DFT results

r2SCAN+rVV10 gives KCe2Te6 (Amm2) a formation energy of -1.21 eV/atom.
DFT (r2SCAN) gives orthorhombic Y$_6$RhCu$_5$ (No. 65) a states at the Fermi level per eV per atom of its element (Y 4d) of 0.78, a states at the Fermi level per eV per atom of its element (Rh 4d) of 0.32 and a states at the Fermi level per eV per atom of its element (Cu 3d) of 0.12.
r2SCAN+rVV10 predicts that monoclinic Ba$_3$NI$_3$ (No. 12) has a distance to the next valence band of 0.00 eV.
DFT (r2SCAN) predicts that cubic CoAl$_2$S$_4$ (No. 227) has a bulk modulus of 93 GPa.
DFT (r2SCAN) predicts that rhombohedral SrPdPt$_2$Ga$_4$ (No. 166) has a calculated band gap of 0.00 eV.
r2SCAN+rVV10 predicts that monoclinic Sc$_6$BiSb$_2$Te$_3$ (No. 12) has a mean Bader charge (Sc) of 1.55 e, a mean Bader charge (Bi) of -1.58 e, a mean Bader charge (Sb) of -1.74 e and a mean Bader charge (Te) of -1.42 e.
r2SCAN+rVV10 predicts that orthorhombic In$_3$Te (No. 59) has a mean Bader charge (In) of 0.25 e and a mean Bader charge (Te) of -0.74 e.
DFT (r2SCAN) predicts that orthorhombic Ba$_2$Pt$_3$Ga (No. 25) has a permittivity at 633 nm (ε1) of 3.2 and a permittivity at 633 nm (ε2) of 12.
r2SCAN+rVV10 shifted to the HSE06 gap predicts that monoclinic Pb(SeH)Br (No. 12) has a refractive index at long wavelengths of 2.44, an electronic permittivity of 5.95, a refractive index at 589 nm of 2.63, a birefringence at long wavelengths of 0.152, a birefringence at 589 nm of 0.218 and an onset of direct absorption at 1 per μm of 2.48 eV.
DFT (r2SCAN) predicts that Na2Mg2RuH8 (Pbam) has an electron effective mass of 0.81 m_e.
DFT (r2SCAN) predicts that tetragonal Sr$_5$Au$_2$Sn (No. 140) has a hydrostatic bulk modulus of 30.4 GPa.
r2SCAN+rVV10 gives triclinic C$_6$H$_{10}$N$_{18}$O$_2$ (No. 2) a distance to the next valence band of 0.26 eV.